Computed values

## rhombohedral Pb2SeTe (R-3m)
AM05 results
remark: without LO-TO splitting
highest zone-center phonon: 126 cm⁻¹